* Se₃Te₄Y₈Zn (R3̄m, #166), neutral tellurium self-interstitial, supercell of 32 atoms: r2SCAN+SOC density of states within about 0.4 eV of the Fermi level 0.448 states/eV per atom
* ScBiFe₂O₆ (scandium bismuth iron oxide) (Amm2, #38), neutral oxygen vacancy (next to 1 Fe), 30-atom cell, chemical potentials of the pure elements: PBEsol (remark: not the ground state) formation energy 3.1 eV
* Hg₃S₂Se₂Te₂Zn₃ (Cm, #8): PBEsol energy of mixing from Hg3Zn3Se4Te2 and Hg3Zn3S4Te2 in the Cm structure -6.498 meV/atom
* CrITe₂ (C2/m, #12): HSE06+D3(BJ) net magnetic moment 0.8 μB per atom
* ScSe (scandium selenide) (P6₃/mmc, #194), substitutional iodine on the selenium site (site 1 of 2), 1 in every 16 substituted: LDA density of states within about 0.4 eV of the Fermi level 0.521 states/eV per atom
* SrSnO₃ (strontium tin oxide) (Imma, #74): HSE06 theoretical widest gap near the Fermi level 3.418 eV, theoretical gap between filled and empty levels 3.418 eV [experiment: SrSnO3 (Pnma): optical gap 3.88 eV (298 K, direct allowed transition, undoped, UV-visible absorption)]
* NiCu5 (Amm2), neutral Cu vacancy (site 3 of 5), 36-atom cell: optB88-vdW density of states within about 0.4 eV of the Fermi level 0.506 states/eV per atom
* PuNi₃ intermetallic (R3̄m, #166), substitutional gold on the nickel site (site 1 of 3), Au doping level: 11.1%: v2-sregTM density of states within about 0.4 eV of the Fermi level 1.620 states/eV per atom, spin polarisation near the Fermi level 60.81 %, net spin moment of the cell 14.51 μB, largest spin moment on one atom 4.960 μB
* zircon-type CrLuO₄, neutral lutetium vacancy, 36-atom cell, chemical potentials of the pure elements: PBEsol formation energy 7.4 eV
* B₂CS₃Zr₆ (P1̄, #2), substitutional chlorine on the sulfur site (site 1 of 2), 1 in every 9 substituted: HSE06 substitution energy 1.1 eV
* LaAu₂Ge₂ (lanthanum gold germanide) (P4/nmm, #129), neutral gold vacancy (4-fold site), supercell of 30 atoms: r2SCAN+SOC density of states within about 0.4 eV of the Fermi level 0.371 states/eV per atom
* Cd₂PbSSe₃Zn (Pm, #6): PET-OMAD-S (machine-learned potential) bulk modulus 39 GPa
* Ta₇Mo intermetallic (I4/mmm, #139), (100) slab, 9.2 Å thick: r2SCAN+rVV10 work function 4.9 eV
* La4Y4Bi3Sb (I4mm): HISS volume 32 Å³ per atom
* FeCo₅Zn₂ intermetallic (I4/mmm, #139): LDA (remark: doubtful: it includes the strain energy of another functional's geometry) formation energy 0.0 eV per atom
* ordered Be₂Hf₀.₅Zr₀.₅ (C2/m, #12): LAK (remark: doubtful: it includes the strain energy of another functional's geometry) energy of mixing from Be2Hf and Be2Zr in the P6/mmm structure 1.713 meV/atom
* ordered Hf₀.₅Zr₀.₂₅Ti₀.₂₅N (P3m1, #156), (112̄0) slab, 6.2 Å thick: PBEsol work function 3.8 eV
* Fe2CoAl (F-43m), Ga substituting for Al, 1 in 8: PBEsol (remark: doubtful: the average over energy may be far from the value at the Fermi level itself, and can even change the other way) spin polarisation near the Fermi level -9.73 %
* Pd6SnBi2 (Cm), Al substituting for Sn, 1 in 4: r2SCAN+SOC density of states within about 0.4 eV of the Fermi level 0.378 states/eV per atom
* Ra₂YOsO₆ (radium yttrium osmium oxide) (Fm3̄m, #225), substitutional barium on the radium site, 1 in every 8 substituted: r²SCAN (remark: not the ground state) net spin moment of the cell 12 μB, largest spin moment on one atom 1.608 μB
* ordered SnS₀.₂Te₀.₈ (R3̄m, #166), (112̄0) slab, 4.4 Å thick: PBEsol ionization potential 4.7 eV
* F₂I₂O₆Sn (P2₁, #4), neutral fluorine vacancy (site 2 of 2), supercell of 44 atoms: r2SCAN+D3(BJ) mean outward shift of the defect site's first shell of neighbours -0.100 Å, largest shift of a host atom 0.164 Å
* Pt₂B (platinum boride) (Fddd, #70), (010) slab, 8.6 Å thick: HSE06 (remark: doubtful) density of states within about 0.2 eV of the Fermi level 0.221 states/eV per atom
* ordered Hg₀.₂₅Zn₀.₇₅S₀.₇₅Se₀.₂₅ (R3m, #160), (112̄0) slab, 7.8 Å thick: PBEsol surface energy 0.4 J/m²